formula, symmetry, functional, largest spin moment within a sphere [μB]
La2RhIr3Sb4, P-4m2, DFT-r2SCAN, 0.44
yttrium chromium gallium germanide Y₃CrGa₃Ge₂, P-62m, DFT-r2SCAN, 3.20